DFT results

At the r²SCAN with a full core hole level, the O atom (of those within 4 Å) whose 1s level changes most at an O vacancy (charge +2) in amorphous InGaZnO4 (remark: such values missed their lab check; a learned potential made the glass; some sites include a lasting rearrangement of the glass) shows an onset of the O K-edge absorption (where the cross-section reaches 0.25 Mb, with 1 eV broadening, calibrated to ZnO's measured peak, mean over the 3 sites where it's bonded to 1 In and 2 Zn) of 531.58 eV, a centroid of the O K-edge absorption (over 528 to 548 eV, with 1 eV broadening, calibrated to ZnO's measured peak, mean over 64 sites) of 538.46 eV, a centroid of the O K-edge absorption (over 528 to 548 eV, with 1 eV broadening, calibrated to ZnO's measured peak, lowest of 64 sites) of 537.96 eV, a centroid of the O K-edge absorption (over 528 to 548 eV, with 1 eV broadening, calibrated to ZnO's measured peak, highest of 64 sites) of 539.05 eV, a scatter (1σ) of the centroid of the O K-edge absorption (over 64 sites) of 0.26 eV and a centroid of the O K-edge absorption (over 528 to 548 eV, with 1 eV broadening, calibrated to ZnO's measured peak, mean over the 3 sites where it's bonded to 2 Ga and 2 Zn) of 538.71 eV.